Sb2Y3Al3N8 (space group Pm) by GGA-PBE (remark: doubtful) -> electron effective mass m* 0.65 m0
Zn8S6SeTe (space group #8) by GGA-PBE -> electron effective mass m* 0.14 m0
PtSnSSe3 (space group #6), ultrathin sheet, 2L by GGA-PBEsol (remark: doubtful) -> electron effective mass m* 1.11 m0
TiHfPbSrO6 (space group #82) by GGA-PBEsol -> electron effective mass m* 0.80 m0
cadmium chloride (space group #166) by LDA -> electron effective mass m* 0.34 m0
Be2Zn3Se2Te3 (space group Cm) by revPBE -> electron effective mass m* 0.14 m0
Co2AgNaO4 (space group #2) by revPBE (remark: doubtful) -> electron effective mass m* 0.74 m0
Ge2As2O (space group Cmc21) by PBE+D3 -> electron effective mass m* 0.27 m0